homogeneous gas-phase protolytic reaction between Hf(NH2)3Cl and NH3 producing Hf(NH2)4 and HCl
functional: ωB97X-D3(BJ)
R_Hf–Cl (reacting bond in reactant 1): 2.38 angstrom
Mayer bond order of the first reactant's reacting hafnium–chlorine bond: 1.02
q_Hirshfeld(Hf) in the first reactant: 0.75 e
internuclear distance of the reacting H–N bond in the second reactant: 1.01 angstrom
Mayer bond order in reactant 2 of the H–N bond involved in the reaction: 1.00

post-reactive complex in the gas-phase abstraction reaction of YCl3 with SiCl3 to give YCl2 and SiCl4, doublet state
functional: PBE0-D3(BJ)//ωB97X-D3(BJ)
remark: not checked against measurements
H − H(separated reactants) at 298 K: -67.6 kJ mol⁻¹

fluorinated (-111) facet of m-HfO2 carrying 18.3 F per square nanometre, reaction Hf* + 4 F* + 2 Hdmae(g) → Hf vacancy + HfF2(dmae)2(g) + 2 HF(g) (dmae = 2-dimethylaminoethoxide) at a top Hf atom (originally bonded to 6 F; already out on the surface, 6.3 Å from its lattice site), 1.31 nm² cell of a rebuilt version of the surface
functional: rev-vdW-DF2//r2SCAN+rVV10
remark: r2SCAN+rVV10 missed its lab check on which materials etch; the last uptake includes an O atom's return to its site; the surface has many rebuilt forms, and lower ones may exist; the surface is metastable, as it has a lower form
overall reaction energy, normalised to the number of atoms removed: 1.81 eV

V_N–F complex near the pseudomorphic Al0.25Ga0.75N/GaN(0001) interface, 1.0 Å into the Al0.25Ga0.75N from interface 1, the Ga face, (0001), of GaN against Al0.25Ga0.75N
functional: HISS
remark: one site in one model; not checked against measurements
passivation reaction energy relative to F2 molecules, with the Fermi level at GaN midgap (negative if exothermic): -4.68 eV
HF-based passivation reaction energy with 1/2 H2 by-product (negative if exothermic), Fermi energy at mid-gap of GaN: -1.64 eV

AlH3(N(CH3)3) on the Mo(110) surface at an Al precoverage of 14.3 per nm², in-plane cell area 1.12 nm²
functional: rev-vdW-DF2
remark: this method missed its lab check on clean surfaces; an adsorbed state may be short-lived; it may split as it lands
change in E_ads with respect to the pristine surface (positive = less strongly bound): 1.84 eV

amorphous In-Ga oxide (In:Ga = 3:1), O atom (neighbours In at 2.05 Å (which has 5 O), In at 2.11 Å (6 O), In at 2.12 Å (5 O)), defect-free, quenched sample 8, 1 eV broadening, energy scale calibrated to ZnO's measured peak
functional: r2SCAN with a full core hole
remark: such values missed their lab check; a learned potential made the glass
O K-edge XAS peak position (5th of 5 peaks): 546.2 eV

MgO, cobalt dopant on a magnesium site, net spin moment: 1 μB for charge +2, 0 μB for charge +1
functional: HISS
remark: the spin is unsure; such barriers missed their lab check, and real ones can be far lower
classical hole capture barrier at charge +1 from the configuration coordinate diagram: 0.03 eV
Marcus hole-capture barrier, q = +1: 0.03 eV

homogeneous gas-phase protolytic reaction between Ga(CH3O)F2 and CH3OH producing Ga(CH3O)2F and HF
functional: ωB97X-D3(BJ)
entropy change of the reaction at 298 K and 1 bar: -24.1 J/(mol K)
zero-point vibrational energy contribution to the heat of reaction: -6.2 kJ mol⁻¹

amorphous Ga-Zn oxide (Ga:Zn = 1:2), O atom (bonded to 1 Ga and 2 Zn; 2.72 Å from the defect) at interstitial H (charge +1; as a hydroxyl; nearest metals Ga at 2.3 Å, Zn at 2.4 Å, Ga at 2.4 Å, Ga at 2.6 Å and Zn at 2.7 Å)
functional: DFT (r2SCAN)
remark: such values missed their lab check; a learned potential made the glass
¹⁷O C_Q: 3.29 MHz
quadrupolar asymmetry: 0.78

reactant complex (RC) for the ligand-exchange reaction SiHCl(CH3)2 + BH3 → SiH2ClCH3 + BH2CH3 in the gas phase, in the singlet electronic state
functional: ωB97X-D3(BJ)
scissile Si–C bond distance: 1.85 angstrom
Mayer bond index of the Si-C bond that the reaction cleaves: 1.18
scissile B–H bond distance: 1.23 angstrom
Mayer bond index of the B-H bond that the reaction cleaves: 0.65
Si-H internuclear distance for the bond formed in going from reactants to products: 1.90 angstrom
silicon-hydrogen bond order from Mayer analysis for the bond that the reaction forms: 0.28

chlorinated alpha-Al2O3 (0001) with 5.1 terminal Cl per nm² plus 5.1 bridging OH per nm², C atom (in C4H12NSi; bonded to 2 H, N and C; one of 2 alike) of the adsorbed product of the step O-H* + SiH2(NEt2)2 → O-SiH2(NEt2)* + HNEt2, 0.73 nm⁻² coverage
functional: PBEsol ΔSCF on r2SCAN+rVV10 geometries
remark: not checked against measurements; the product may have lower forms
ΔE_B(C 1s) relative to gas-phase bis(diethylamino)silane (C bonded to 2 H, N and C): 0.48 eV

GaN (space group P6_3mc) doped with 6.1×10²⁰ cm⁻³ of Zr replacing 1.39% of the Ga atoms, neutral dopants in a periodic supercell, undoped r2SCAN lattice parameters, without SOC
functional: DFT (r2SCAN)
remark: not checked against measurements
impurity scattering potential for electrons (rms matrix element times cell volume) at q = 0.40 Å⁻¹ and 0.65 eV from the conduction band edge: 41 eV Å³

Ru(cymene)(tmm) adsorbed on Ru(0001) precovered with 7.5 CO per nm², 1.59 nm² cell, cymene: p-cymene, tmm: trimethylenemethane
functional: r2SCAN+rVV10//rev-vdW-DF2
remark: the same calculation in rev-vdW-DF2 missed its lab check on clean surfaces
adsorption energy, with more negative values meaning stronger binding: -2.24 eV
change in E_ads with respect to the pristine surface (positive = less strongly bound): 0.04 eV

α-cristobalite SiO2(101) with 4.9 Cl per nm², etch step (*O)3SiCl + HF(g) + H2O(g) → (*O)2SiClF + *OH + H2O(g) (HF breaking the Si-O back bond, with H2O as the proton's relay), 1.63 nm² cell
functional: r2SCAN+rVV10
remark: this method missed its lab check on barriers
E(TS) − E(adsorbed reactants): 0.98 eV
relative TS energy (separated reactants = 0): 0.10 eV

Si (P63/mmc, no. 194), hexagonal-diamond structure, in tension along [2-1-10], other stresses relaxed
functional: DFT (r2SCAN)
strain energy at 26.2% tensile strain: 465.2 meV per atom

N(CH3)3 adlayer on the Al/Ru-terminated RuAl(110) surface, in-plane cell area 1.01 nm²
functional: optB88-vdW//rev-vdW-DF2
remark: not checked against measurements; at best metastable in rev-vdW-DF2
ΔE_ads per adsorbate (mean, 3.0 nm^-2, negative = exothermic): -0.84 eV
ΔE_ads per adsorbate (mean, 3.9 nm^-2, negative = exothermic): -0.57 eV